DFT results

We ran harmonic transition-state theory on r²SCAN+rVV10//rev-vdW-DF2 on the surface reaction SiH₄_ad → SiH₃_ad + H_ad on Si-terminated MoSi₂(112) (tetragonal phase) in the presence of 8.1 coadsorbed Cl per nm² (A = 1.24 nm²) (remark: the same calculation in rev-vdW-DF2 missed its lab check on clean surfaces' barriers; the surface itself rearranges; the layer has a lower arrangement that the search missed; the layer rearranges into a higher form than its reference, and a lower one may exist; may include a further rebuilding of the surface; a lower path, on which other bonds change too, may exist) and found that its log10(k_1/s⁻¹), forward step, T = 200 °C is -0.9, its log10(k_1/s⁻¹), forward step, T = 300 °C is 1.2 and its log10(k_1/s⁻¹), forward step, T = 400 °C is 2.6. We ran DFT-r2SCAN on a Zn atom (bonded to 4 O at 1.92 to 2.22 Å) in Ga-Zn-O in the amorphous phase (Ga:Zn at. ratio 1:2) (quenched structure 6, no defects) (remark: such values missed their lab check; a learned potential made the glass) and found that its ⁶⁷Zn quadrupolar coupling constant C_Q is 26.1 MHz and its asymmetry parameter of the nuclear quadrupole interaction is 0.83. When the gas-phase oxidative addition PtCl2(CO)2 + HF → PtHCl2F(CO)2 is calculated with ωB97X-D3(BJ), the F···H distance for the cleaved bond in the product is 2.45 angstrom, the F–H Mayer bond order in the product (broken bond) is 0.00, the newly formed Pt–F bond distance in the product is 1.93 angstrom, the MBO of the newly formed Pt–F bond in the product is 0.68, the newly formed Pt–H bond distance in the product is 1.53 angstrom and the MBO of the newly formed Pt–H bond in the product is 0.84. We ran DD-PBE0 on HSE06 geometries on vanadium substituting for Si complexed with Ge substituting for Si in 4H-SiC [P6₃mc, no. 186] (4H polytype, charge 0, spin 1/2, on the hexagonal site of Si and the quasi-cubic site of Si, about Cs symmetry, nucleus: V with 4 C at 1.95 to 1.98 Å, part of the defect and with the most spin) (remark: transition-metal guests' couplings missed their lab check; the orbital term is left out, and may be large) and found that its A_iso(⁵¹V) is -61.4 MHz and its vanadium-51 axial hyperfine parameter b (with A∥ = a + 2b) is -91.2 MHz. We ran RPBE//r²SCAN+rVV10 on the ligand transfer O* + COCl2 → O-COCl* + Cl*, which hands Cl to a top Sn atom (originally bonded to 5 O) on bare rutile-phase SnO₂(110) slab (cell area 1.29 nm²) (remark: not checked against measurements; sensitive to the slab's thickness) and found that its E_ads before reaction (negative = bound) is 0.22 eV, its reaction energy referenced to the separated reactants is -1.40 eV and its reaction energy relative to the separated reactants, at the most favorable site found is -1.52 eV. When the reaction Ti(N(CH3)2)2Cl2* → Ti(N(CH3)2)Cl2* + N(CH3)2* on Al-terminated γ-TiAl(110) precovered with 17.5 Al per nm² (1.37 nm² cell) is calculated with harmonic transition-state theory on optB88-vdW//rev-vdW-DF2 (remark: the same calculation in rev-vdW-DF2 missed its lab check on clean surfaces' barriers; may be too fast, as any rise to the separated fragments isn't counted), the log10(k_1/s⁻¹), forward step, T = 200 °C is 9.9, the log10(k_1/s⁻¹), forward step, T = 300 °C is 10.6, the log10(k_1/s⁻¹), forward step, T = 400 °C is 11.1 and the log10 of the reactive sticking coefficient at 300 °C is 0.0. When Al(C₂H₄NO₂)(H₂O)₄²⁺ (aq) (octahedral, singlet, ligand bound by 1 amine N and 1 carboxyl O; ligand, in any protonation state: glycinate) is calculated with B3LYP-D4/C-PCM with no outer waters, the bond length r(O-H) at the H bearing the most positive charge is 0.973 angstrom, the zero-point energy is 454.6 kJ mol⁻¹ and the Al coordination number is 6. When an ordered alloy with Be substituting for 1 of 16 Mo atoms in Mo [Im-3m, no. 229] (uncharged Mo₁₅Be ordered cell, symmetry Pm-3m, pulled along [100] under uniaxial stress) is calculated with DFT-r2SCAN, the Cauchy stress at 1% tensile strain is 3.52 GPa, the Cauchy stress at 2.5% tensile strain is 8.39 GPa, the Cauchy stress at 5% tensile strain is 15.3 GPa, the Cauchy stress at 7.5% tensile strain is 20.8 GPa, the Cauchy stress at 10% tensile strain is 24.9 GPa and the Cauchy stress at 12.5% tensile strain is 26.6 GPa. We ran HSE06 ΔSCF on r²SCAN geometries on Te substituting for P complexed with Si substituting for Ga in GaP (charge 0, atom: Si with 3 P at 2.29 Å and 3 Ga at 2.91 to 2.92 Å, part of the defect) (remark: such values missed their lab check; one k-point can split like atoms by about 0.3 eV; the frozen core may make Si's shifts 10 to 20% too large) and found that its Si 2p XPS chemical shift vs. Si on the Ga site (q = +1) is -1.86 eV. When Li substituting for Ta in hexagonal TaN [P-62m, no. 189] (most favorable crystallographically distinct site) is calculated with PBEsol on r²SCAN geometries (remark: not checked against measurements; may not be converged with the cell's size), the heat of solution of lithium (references: bulk Li and bulk Ta) is 0.80 eV. We ran r²SCAN-D4//ωB97X-D3(BJ) on the complex of SiH(CH₃)₃ with Al(CH₃)₂Cl formed when SiHCl(CH₃)₂ and Al(CH₃)₃ exchange ligands in the gas phase (singlet state) (remark: not checked against measurements) and found that its H − H(separated reactants) at 298 K is -108.4 kJ mol⁻¹. When the wet-chemical oxidation of the Ge-Si bond in SiGe (GeH₃-SiH₃ cluster) by F⁻-containing aqueous H₂O₂ (extra explicit H2O: 3, etchant: 1 M and preassociated, oxidation: multistep) is calculated with ωB97M-V/SMD//B3LYP-D4 (remark: this method missed its lab check; the change with temperature is unreliable; ωB97M-V's barriers for Ge and SiGe are far above those from measured etch rates), the overall free-energy barrier ΔG‡ (80 °C, largest climb from the reactants or any earlier minimum) is 104.2 kJ mol⁻¹ and the log10 of the reaction rate per bond in 1/s from the Eyring equation at 80 °C with the preassociated etchant complex at 1 M is -2.5. We ran rev-vdW-DF2//r²SCAN+rVV10 on the reaction Cu(py)2* + Cl* → Cu vacancy + CuCl(py)2(g) (py = pyridine) at a top Cu atom (originally bonded to 3 Cl) on (110) surface of CuCl (cell area 1.60 nm²) (remark: not checked against measurements; the whole slab distorted, so it may not be the real surface) and found that its desorption energy of the etching product is 2.03 eV. We ran DFT-r2SCAN on phosphorus substituting for silicon at the B20 CoSi(001)–O-terminated α-quartz SiO₂(0001) coincidence interface (substituting for Si 1.2 Å from the interface plane, one solute atom per 1.54 nm², matched at 8:7 surface cells, rotated by 0°, SiO₂ strained by 2.9% and 1.8%) (remark: not checked against measurements; an idealized interface, with no sites tried inside the SiO2; the partner has distorted; r2SCAN probably overstates its magnetism; the host has moments that may be an artifact; the interface was relaxed in a higher electronic state) and found that its energy change on moving the solute from a substitutional site in bulk CoSi to the segregation site is -0.82 eV. When the polar Pca2₁ phase of HfO₂ with 3.12 cat.% Ba and 3.12 cat.% W (cell and ions relaxed to zero stress, single Hf₃₀BaWO₆₄ SQS cell, single-domain state, 1 along the long axis, 3 along P measured from the fluorite phase) is calculated with DFT-PBEsol (remark: not checked against measurements), the elastic tensor component C11 is 329 GPa, the elastic tensor component C22 is 372 GPa, the elastic tensor component C33 is 352 GPa, the elastic tensor component C23 is 130 GPa, the elastic tensor component C13 is 100 GPa and the elastic tensor component C12 is 134 GPa. We ran DFT-PBEsol on the band of the antisymmetric Si-N stretch of NH bonded to two Si (mixed with the Si-O stretch of OH bonded to Si; bend of OH bonded to Si; 11 modes per cell) on β-Si₃N₄(0001) surface terminated with 6.0 OH and 6.0 NH per nm² (simulation cell of 1.5 nm²) (remark: not checked against measurements; rough, from few k-points) and found that its infrared band strength per cell, summed over the two in-plane axes is 3200 km/mol. When a Zn atom (bonded to 4 O; 3.87 Å from the defect) at interstitial H (charge -1; as a hydroxyl; nearest metals Ga at 2.4 Å, Zn at 2.4 Å, In at 2.5 Å, In at 2.8 Å and Ga at 3.3 Å) in amorphous InGaZnO4 (cooled at 3 K/ps) is calculated with DFT-r2SCAN (remark: not checked against measurements; a learned potential made the glass; it may ionize in a larger cell; metals trap two of the electrons, and in HSE06 such forms are almost never as stable as charge +1; includes a lasting rearrangement of the glass; without the cell's charged background, about 0.2 eV higher per unit of positive charge; with the core hole its sign may differ), the initial-state ΔBE(Zn 1s) vs. the Zn mean in the defect-free film is 0.22 eV and the initial-state Zn 1s core-level binding energy shift relative to the same atom in the defect-free structure is 0.14 eV. When a H interstitial defect complexed with Al substituting for Hf in orthorhombic HfO₂ [Pca2₁, no. 29] (C1 geometry, q = 0) is calculated with DFT-r2SCAN, the length of the defect's H-O bond is 0.979 angstrom, the H...O separation between the hydrogen of the defect and the closest acceptor it points towards is 1.834 angstrom and the net spin magnetic moment is 0 μB. When a surface Cu atom (bonded to H and 9 Cu, and to B of the adsorbate; 0.1 Å above the adsorbate-free surface's top heavy atom) beside the adsorbed product of the step BH3 → BH2* + H* on clean Cu(111) surface (adsorbed at an areal density of 1.14/nm²) is calculated with r²SCAN+rVV10 (remark: the product may have lower forms), the d_Cu-H is 1.72 angstrom, the length of the shortest copper–copper bond is 2.51 angstrom, the longest Cu–Cu bond length is 2.57 angstrom and the d(Cu–B_ads) is 2.01 angstrom. We ran PBEsol on r²SCAN geometries on N on O's site (1.5 Å outside the electrode's outer plane that the polarization points towards; nearest its centre are N at 0.0 Å, Ti at 2.1 Å and Hf at 2.1 Å) in a stack of TiN(111)/Hf₀.₅Zr₀.₅O₂ (orthorhombic)/TiN(111) + 5.6 O/nm² (remark: atoms' shifts narrowly missed their lab check; one small model of the interface; the oxide has a head-to-head domain wall) and found that its O 1s ΔBE due to the defect (initial state, single atom, r = 3.0 Å from the defect centre) is -0.11 eV, its N 1s ΔBE due to the defect (initial state, single atom, r = 3.0 Å from the defect centre) is -0.04 eV, its O 1s ΔBE due to the defect (initial state, single atom, r = 3.1 Å from the defect centre) is -0.07 eV, its average initial-state N 1s BE shift due to the defect for 2 atoms 3.1 Å from its center is -0.02 eV, its average initial-state O 1s BE shift due to the defect for 3 atoms 3.2 Å from its center is -0.10 eV and its O 1s ΔBE due to the defect (initial state, single atom, r = 3.4 Å from the defect centre) is -0.11 eV. When AlH(CH₃)₂* dissociation to AlH(CH₃)* and CH₃* on the Al-terminated RuAl(100) surface at a precoverage of 13.0 F nm⁻² (A = 1.07 nm²) is calculated with rev-vdW-DF2 (remark: this method missed its lab check on clean surfaces' barriers; the surface itself rearranges; the barrier may be too high, as the path starts above the reactants' lowest state; the saddle has no imaginary mode on a rigid slab; the layer rearranges into a higher form than its reference, and a lower one may exist; the saddle is mainly another motion than the bond's breaking), the transition-state energy relative to the adsorbed reactant is 1.17 eV. When an O atom (bonded to 3 Ga; 2.58 Å from the defect) at an O vacancy (charge +2; the missing O was bonded to 1 In and 2 Ga; nearest metals In at 2.1 Å, Ga at 2.2 Å, Ga at 2.4 Å, Ga at 3.0 Å and Ga at 3.7 Å) in In-Ga-O in the amorphous phase (In:Ga at. ratio 1:2) is calculated with HSE06 on r²SCAN geometries (remark: such values missed their lab check; a learned potential made the glass; includes a lasting rearrangement of the glass), the C_Q(¹⁷O) is 6.10 MHz. When the polar Pca2₁ phase of HfO₂ with 3.12 cat.% Ba and 6.25 cat.% Nb (stress-free, one Hf₂₉Nb₂BaO₆₄ SQS, homogeneous ferroelectric reversal along the tetragonal-mediated path) is calculated with HSE06 on r²SCAN+rVV10 geometries (remark: not checked against measurements), the barrier height for polarization switching is 56.8 meV per formula unit. We ran r²SCAN+rVV10 on a t-HfO₂ (101) slab in vacuum (P42/nmc, 6 cation layers) (indexed on a 3.6 × 3.6 × 5.2 Å cell, with 2 H2O taken up on each face, doped with 2 Y for Hf and 1 O vacancy per 45 Å² cell, dopants in the outermost cation layer at the face with the lower vacuum level before doping) (remark: this method missed its lab check; includes the doped film's leaving its phase; the doped film is only metastable with the dopants in the middle) and found that its segregation energy relative to the middle of the film (negative = favorable) is -0.433 eV per Y. We ran DFT (LDA) on perovskite-type CaTiO₃ co-doped on the Ti sublattice with 1 Zn and 2 Ta per 8 formula units (lowest-energy config. found, stress = 0, SG P1, pseudocubic a ≤ b ≤ c) (remark: the same calculation in PBEsol on the r2SCAN+rVV10 structure missed its lab check) and found that its ε_∞ along a is 5.70, its optical dielectric constant along the b axis is 5.71 and its optical dielectric constant along the c axis is 5.58. We ran TASK on a single Si vacancy in the near-interface region of Si₂N₂O on (001)-oriented Si (0.9 Å on the Si side of interface 1, site with 2 N and 2 Si bonded neighbours) (remark: one site in one model; a nearby site is lower; a lower state of another sort isn't counted; includes a wider rearrangement of the stack; the carrier is trapped on other atoms nearby; its rebonding leaves an atom further out short of a bond; the same calculation in HSE06 missed its lab check) and found that its U_eff = E(q+1) + E(q−1) − 2E(q) at q = +1 is 0.47 eV, its U_eff = E(q+1) + E(q−1) − 2E(q) at q = 0 is 0.54 eV and its U_eff = E(q+1) + E(q−1) − 2E(q) at q = -1 is 0.29 eV. When an In atom (bonded to 4 O at 2.05 to 2.14 Å) in amorphous In-Ga-Zn oxide (In:Ga:Zn = 2:3:1) (defect-free, quenched sample 3) is calculated with DFT-r2SCAN (remark: such values missed their lab check, which had only other elements; a learned potential made the glass; the sign means little, as η is near 1), the ¹¹⁵In quadrupolar coupling constant C_Q is -264 MHz and the asymmetry parameter of the nuclear quadrupole interaction is 0.96. We ran HSE06 (relaxed in HSE06) + transition-state theory with r²SCAN prefactors on Cl_i defect in amorphous In-Ga-Zn oxide, cation ratio In:Ga:Zn = 1:1:2 (averaged across sites) (remark: a learned potential made the glass; not checked against measurements; a lower hop is often missed; one hop doesn't show how mobile it is) and found that its lg of the lowest-barrier Cl migration-hop rate in s⁻¹, charge -1, at 100 °C is -7.6, its lg of the lowest-barrier Cl migration-hop rate in s⁻¹, charge -1, at 250 °C is -1.8 and its lg of the lowest-barrier Cl migration-hop rate in s⁻¹, charge -1, at 400 °C is 1.5. We ran HISS on a N interstitial defect in m-ZrO₂ (spin magnetic moments of 1 and 0 μB in charge states +2 and +1, respectively) (remark: such values missed their lab check) and found that its PL FWHM (0 K, electron capture, initial charge +2) is 0.45 eV. When the etch step Cl(g) → Cl (on its neighbour Si), with none of the surface's bonds parted (the first reaction of Cl• near the Si-Si back bond of (*Ge)(*GeCl)(*Si)SiCl) on Si₀.₅Ge₀.₅(100)-(2×1) with one Cl per dimer atom (cell area 1.22 nm²) is calculated with r²SCAN+rVV10 (remark: this method missed its lab check on barriers; another bond may react more easily; its electronic state is in doubt; one random arrangement of the alloy; semilocal DFT tends to lower or remove radicals' barriers; the etchant has already bound at the start; the saddle may be that of another motion; without the halogen atom's spin-orbit coupling), the relative energy of the transition state, with the separated reactants as zero is -1.46 eV. When a Si atom (in C2H8NSi; bonded to 2 H and N, and to O of the surface) of the adsorbed product of the step O-SiH2(NEt2)* → O-SiH2(NHEt)* + CH2=CH2 (earlier: SiH2(NEt2)2 binds at O-H and loses NEt2 as HNEt2) on OH-terminated amorphous SiO₂ (4.1 OH nm⁻²) (adsorbed at an areal density of 0.69/nm²) is calculated with HSE06 ΔSCF on r²SCAN+rVV10 geometries (remark: its lab check passed, but had no case like this; one small patch, and a learned potential made the glass; the surface is metastable, as it has a lower form; the product may have lower forms), the Si 2p3/2 binding energy (referenced to the vacuum level of the adsorbate-free surface, calibrated to one measured line) is 107.57 eV and the Si 2p3/2 relative binding energy (substrate line set to zero) is -1.35 eV. We ran DFT-r2SCAN on cleavage through a sheet of Os on Ru sites in the (0001) plane of Ru [P63/mmc] (3.95 Os per nm² or 1 per 4 primitive cells of the plane, neutral cell, cut between atomic planes 2.13 Å apart) and found that its unrelaxed separation energy at an opening displacement of 2.2 Å is 5.487 J/m2 and its decohesion energy for complete rigid separation is 5.984 J/m2.